With PBEsol on HSE06 geometries, we obtain for Sn on Si's site next to interstitial C in diamond cubic Si in Fd-3m (charge +1, spin 1/2, about Cs symmetry, nucleus: Si with 4 Si at 2.33 to 2.36 Å, 3.39 Å from the atom with the most spin, mean of 2 alike) (remark: sensitive to the k-mesh) a spin density integrated over the atom's Voronoi cell of 0.025 electrons.
With rev-vdW-DF2, we obtain for the reaction BHF2* → BF2* + H* on Mo(321) (remark: not checked against measurements) a ΔE_rxn (species adsorbed separately) of -0.17 eV.
Calculations on an O atom (bonded to 4 In; 3.07 Å from the defect) at interstitial H (charge +1; as a hydroxyl; nearest metals In at 2.6 Å, In at 2.6 Å, In at 2.6 Å, In at 3.1 Å and In at 3.5 Å) in amorphous In2O3 with r²SCAN (remark: not checked against measurements; a learned potential made the glass; without the cell's charged background, about 0.2 eV higher per unit of positive charge; with the core hole its sign may differ) yield an O 1s XPS binding energy shift (initial-state approximation) referenced to the mean of all O sites in the defect-free film of 0.31 eV and an initial-state O 1s core-level binding energy shift relative to the same atom in the defect-free structure of 0.06 eV.
With RPBE//rev-vdW-DF2, we obtain for the CHC* → C2* + H* step on the Al-terminated γ-TiAl(110) slab a transition-state energy relative to the adsorbed reactant of 1.38 eV.
With r²SCAN, we obtain for an In atom (bonded to 5 O; 2.75 Å from the defect) at interstitial H (charge -1; as a hydroxyl; nearest metals Ga at 2.4 Å, In at 2.7 Å, In at 2.7 Å, In at 2.8 Å and In at 2.8 Å) in amorphous In-Ga-Zn-O (In:Ga:Zn = 2:1:1) (remark: such values missed their lab check, which had only other elements; a learned potential made the glass; metals trap two of the electrons, and in HSE06 such forms are almost never as stable as charge +1; the sign means little, as η is near 1) a C_Q(¹¹⁵In) of 253 MHz and an asymmetry parameter of the nuclear quadrupole interaction of 0.94.
Calculations on the reaction O(surface) + H2S(g) → S(surface) + H2O(g) on initially clean amorphous HfO2 with 0.8 O atoms per nm² replaced by S (periodic surface cell, 1.20 nm² in area) with r²SCAN+rVV10 (remark: not checked against measurements; one patch of a glass that a learned potential made) yield an avg. reaction energy, zero to current coverage of -0.44 eV.
Calculations on an O atom (bonded to 3 In and 1 Ga; 3.24 Å from the defect) at an O vacancy holding two H (charge 0; as two H on metals; the missing O was bonded to 1 Ga and 3 Zn; nearest metals Zn at 1.7 Å, Zn at 1.9 Å, Zn at 1.9 Å, Ga at 2.4 Å and In at 3.5 Å) in amorphous In-Ga-Zn oxide (In:Ga:Zn = 1:2:1) with r²SCAN (remark: such values missed their lab check; a learned potential made the glass; includes a lasting rearrangement of the glass) yield a ¹⁷O C_Q of -3.15 MHz and an asymmetry parameter of the nuclear quadrupole interaction of 0.67.
With a collision-limit estimate on ωB97M-V//PBE0-D3(BJ), we obtain for the gas-phase reaction Fe(PF3)3 → Fe(PF3)2 + PF3 (remark: not checked against measurements) a common logarithm of an upper bound on the high-pressure-limit rate constant in s⁻¹ at 200 °C of 3.6, a common logarithm of an upper bound on the high-pressure-limit rate constant in s⁻¹ at 300 °C of 6.4 and a common logarithm of an upper bound on the high-pressure-limit rate constant in s⁻¹ at 400 °C of 8.3.
Calculations on delta-Ni2Al3 in P-3m1 with TASK (remark: not checked against measurements) yield a Sharvin conductance per unit area through the (0001) plane of 0.392 ×10¹⁵ S/m², a Sharvin conductance per unit area through the (10-10) plane of 0.555 ×10¹⁵ S/m², a Sharvin conductance per unit area through the (11-20) plane of 0.552 ×10¹⁵ S/m², a Sharvin conductance per unit area through the (10-11) plane of 0.519 ×10¹⁵ S/m² and a mean ballistic G/A, averaged over all planes of 0.510 ×10¹⁵ S/m².
Calculations on the intermediate in the aqueous cleavage of the Si-O bond of Si(OSiH3)2(OH)-OSiH3 (a cluster model of SiO2) by OH⁻ with N(CH3)4⁺ (3 further explicit waters, etchant at 1 mol/L, its parts already together, associative path; at this point: adduct) with B3LYP-D4/C-PCM yield a Si-O bond distance (bond to the leaving group) of 1.681 angstrom.
Calculations on the gas-phase ion-pair formation e⁻ + Mo(O)EtCl → MoEtCl⁺ + O⁻ + e⁻ with B2GP-PLYP-D3(BJ)//ωB97X-D3(BJ) (remark: not checked against measurements; a ground state's spin is unsure) yield a 0 K thermochemical limit for the reaction of 12.86 eV.
Calculations on the Sc–Y pair (neutral atoms, isolated) (lowest-energy spin-unrestricted solution found) with scalar-relativistic r²SCAN yield a net number of unpaired spins at a separation of 0.6 Å of 2, a net number of unpaired spins at a separation of 0.7 Å of 0.00, a net number of unpaired spins at a separation of 0.8 Å of 2, a net number of unpaired spins at a separation of 0.9 Å of 2, a net number of unpaired spins at a separation of 1 Å of 4 and a net number of unpaired spins at a separation of 1.1 Å of 4.
With HSE06 on r²SCAN geometries, we obtain for an O atom (bonded to 1 In, 1 Ga and 1 Zn; 2.99 Å from the defect) at an O vacancy (charge 0; the missing O was bonded to 1 In, 1 Ga and 2 Zn; nearest metals Ga at 1.5 Å, Zn at 1.5 Å, Zn at 2.3 Å, In at 2.7 Å and Ga at 3.4 Å) in amorphous In-Ga-Zn oxide (In:Ga:Zn = 1:3:2) (remark: such values missed their lab check; a learned potential made the glass) a ¹⁷O C_Q of 6.37 MHz.
With DD-RSH-CAM, we obtain for Cu incorporated on the B sublattice in c-BP a shortest Cu–P separation, defect charge -2 of 2.10 angstrom and a magnitude of the Cu displacement from its lattice site for defect charge -2 of 0.02 angstrom.
Calculations on gaseous ZrCl(OH) (name: chloro(hydroxo)zirconium) with PBE0-D3(BJ)//ωB97X-D3(BJ) (remark: the singlet is spin-contaminated, so the true gap may differ much; a ground state's spin is unsure) yield a singlet–triplet splitting ΔEST (singlet minus triplet, no ZPE) of 0.14 eV.
Calculations on a Ga vacancy (VGa) in 3C-GaP (charge 0, spin 3/2, about Td symmetry, nucleus: Ga with 4 P at 2.36 Å, 4.58 Å from the atom with the most spin, mean of 12 alike) with HSE06 (remark: the isotropic part lacks core polarization) yield a ⁶⁹Ga isotropic hyperfine coupling of -3.31 MHz and a ⁶⁹Ga anisotropic hyperfine parameter b (A∥ = a + 2b) of -0.10 MHz.
With ωB97X-D3(BJ), we obtain for gaseous RuMe(CO) (name: carbonyl(methyl)ruthenium) a Ru Hirshfeld charge of 0.34 e, a Hirshfeld partial charge on the methyl (Me) ligand of -0.18 e, a Hirshfeld fragment charge of CO of -0.16 e, a net Hirshfeld spin population at the Ru site of 1.00, an integrated Hirshfeld spin density on the methyl group of 0.00 and an unpaired spin population on the carbon monoxide ligand from Hirshfeld analysis of 0.00.
With HSE06 on r²SCAN geometries, we obtain for an In atom (neighbours O at 2.13, 2.17, 2.18, 2.20, 2.21 and 2.58 Å; nearest metal Zn at 2.97 Å; 4.7 Å from the defect) at an O vacancy (charge +1; the missing O was bonded to 1 In and 2 Zn; nearest metals Zn at 1.7 Å, Zn at 1.9 Å, In at 2.1 Å, Zn at 3.4 Å and Zn at 3.5 Å) in amorphous In-Zn-O with In:Zn = 1:1 (remark: not checked against measurements; a learned potential made the glass; this method's Ga and In couplings were 30 to 70% too small in two measured radicals; the isotropic part lacks core polarization; this form is never the stable one in HSE06) an isotropic hyperfine parameter a for In-115 of 46.8 MHz, a smallest-magnitude principal value of the ¹¹⁵In hyperfine tensor of 45.9 MHz, a ¹¹⁵In A-tensor principal value (middle by absolute value) of 46.1 MHz and a principal ¹¹⁵In hyperfine coupling constant of greatest magnitude of 48.3 MHz.
Calculations on Hf substituting for one Ir atom in the outermost plane of stepped Ir(211) with r²SCAN+rVV10 on rescaled rev-vdW-DF2 geometries (remark: the same calculation in rev-vdW-DF2 missed its lab check on pure metals) yield an energy to replace one iridium atom with hafnium using the elemental solids as reservoirs of -3.09 eV and a seg. energy (ref. like site at depth 4.6 Å, negative favors this site) of -0.63 eV.
Calculations on a Rh substitutional on Si (RhSi) in zinc-blende Si0.5Ge0.5 (chemically ordered alloy, most stable configuration at every charge state) with HSE06 (remark: the same atoms are lower as another defect; the spin is unsure; not checked against measurements) yield an algebraically smallest eigenvalue of Pij, the elastic dipole tensor, in the -1 charge state with EF at the valence-band edge (positive if the crystal expands) of -7.8 eV, a middle of the three eigenvalues of the elastic dipole P, charge state q = -1, Fermi level pinned at the VBM, P > 0 for expansion of -6.3 eV and a P_max(q = -1, EF = E_VBM), largest eigenvalue of the elastic dipole tensor (positive = expansion) of 9.8 eV.
With HSE06 on r²SCAN geometries, we obtain for an O atom (bonded to 1 Ga and 2 Zn; 3.94 Å from the defect) at interstitial H (charge -1; as H on metal; nearest metals Ga at 1.6 Å, Zn at 2.0 Å, Zn at 2.8 Å, Zn at 2.9 Å and Zn at 3.1 Å) in amorphous Ga-Zn-O with Ga:Zn = 1:5 (remark: such values missed their lab check; a learned potential made the glass; usually not the lowest form at this charge; includes a lasting rearrangement of the glass; the sign means little, as η is near 1) a ¹⁷O C_Q of -4.61 MHz.
Calculations on perovskite CaTiO3 with 1 N for O and 1 F for O in 8 formula units (lowest arrangement found, stress-free, space group P1, pseudocubic axes a ≤ b ≤ c) with r²SCAN+rVV10 (remark: this method missed its lab check; functionals disagree on how polar it is; the cell is polar, so this may be a frozen ferroelectric's response) yield an ω_soft (E ∥ a) of 98 1/cm, a polar soft-mode frequency ωSM along b of 98 1/cm, a soft TO mode frequency for E ∥ c of 93 1/cm, a fractional soft-mode contribution to ε_ion along a of 0.11, a soft-mode share of the b-axis lattice permittivity of 0.10 and a soft-mode fraction of the ionic dielectric constant along c of 0.68.
With PBEsol on r²SCAN+rVV10 geometries, we obtain for Ca-alloyed SrTiO3 perovskite with 4 Ca on the Sr sublattice per 8 formula units (epitaxial (001) film, in-plane biaxial strain of 0%, single quasirandom supercell in space group Pm, a ≤ b in pseudocubic notation) (remark: not checked against measurements; for one orientation of the dopants) an a-axis Born effective charge averaged over the Sr atoms of 2.64 e, a mean Born charge of strontium in the b direction of 2.55 e, a mean Born effective charge Z*cc of Sr of 2.48 e, an a-axis Born effective charge averaged over the Ca atoms of 2.46 e, a mean Born charge of calcium in the b direction of 2.54 e and a mean Born effective charge Z*cc of Ca of 2.59 e.
With optB88-vdW//rev-vdW-DF2, we obtain for the elementary step Ti(N(CH3)2)2Cl2* + Al(CH3)2* → Ti(N(CH3)2)2Cl* + Al(CH3)2Cl* over the Al-terminated (110) surface of Al3Ti (remark: this method puts whole depositions too far uphill; an adsorbate has partly split) a ΔE_rxn (species adsorbed separately) of 0.21 eV.